Simulation summary

Ca3La2 [R-3m], (11-20) surface, 5.6 Å film
functional: DFT (PBEsol)
N(E) within ~0.2 eV of EF: 1.641 states/eV per atom

HfRhAs, (10-10) film, about 11 Å thick (on the ordered crystal's own axes)
functional: DFT (PBEsol)
N(E) within ~0.2 eV of EF: 0.668 states/eV per atom

(110) AgITe surface [C2/m], 11.7 Å thin film
functional: DFT (PBEsol)
γ_surf: 0.3 J/m^2

L12 GeNi3, Sb replacing Ni (SbNi), 4.17% Sb doping
functional: r2SCAN meta-GGA
a: 3.575 Å
average nearest-neighbor distance at the 12-coordinate dopant site: 2.611 Å
volume change per atom: 3.613 %